Simulation summary

Crystal; Method; Remark; p-type Schottky barrier height [eV]
crystalline Ti3ZrN4 on amorphous HfO2 with 2 O/nm² between them; r²SCAN with HSE06 band edges; "a learned potential made the glass; doubtful"; 3.95
crystalline Cr3Zr on a-HfO2, with 7 O/nm² at the interface; r²SCAN with HSE06 band edges; "a learned potential made the glass; doubtful"; 4.266
largely disordered LuRu on a-HfO2; r²SCAN with HSE06 band edges; "a learned potential made the glass; doubtful"; 4.421
crystalline Zr3WN4 on a-ZrO2, with 4.5 O/nm² at the interface; r²SCAN with HSE06 band edges; "a learned potential made the glass; doubtful"; 3.768
Mo3Au on a-Al2O3; r²SCAN with HSE06 band edges; "a learned potential made the glass; doubtful"; 4.121
crystalline Ta3Tc on a-ZrO2, with 2 O/nm² at the interface; r²SCAN with HSE06 band edges; "a learned potential made the glass; doubtful"; 3.902
crystalline TaTiN2 on a-HfO2, with 7 O/nm² at the interface; r²SCAN with HSE06 band edges; "a learned potential made the glass; doubtful"; 2.997
crystalline PtW on amorphous ZrO2 with 7 O/nm² between them; r²SCAN with HSE06 band edges; "a learned potential made the glass; doubtful"; 2.548
largely disordered AlAu on a-ZrO2, with 7 O/nm² at the interface; r²SCAN with HSE06 band edges; "a learned potential made the glass; doubtful"; 3.908
crystalline Be on amorphous Al2O3; r²SCAN with HSE06 band edges; "a learned potential made the glass; doubtful"; 3.792
crystalline V3TaN4 on a-HfO2, with 4.5 O/nm² at the interface; r²SCAN with HSE06 band edges; "a learned potential made the glass; doubtful"; 2.889
largely disordered Tc3Sr on a-Al2O3, with 4.5 O/nm² at the interface; r²SCAN with HSE06 band edges; "a learned potential made the glass; doubtful"; 4.779